Simulation summary

At the HSE06 on r2SCAN geometries level, an O atom (bonded to 2 In and 1 Ga; to 2 In, 1 Ga and 1 Zn without the defect; 3.06 Å from the defect) at an O vacancy (charge +2; the missing O was bonded to 1 In, 1 Ga and 1 Zn; nearest metals In at 2.6 Å, Zn at 2.7 Å, Zn at 2.8 Å, Ga at 2.9 Å and In at 3.1 Å) in InGaZnO4 (amorphous, quench rate = 270 K/ps) (remark: such values missed their lab check; a learned potential made the glass; includes a lasting rearrangement of the glass) shows a ¹⁷O C_Q of 5.03 MHz.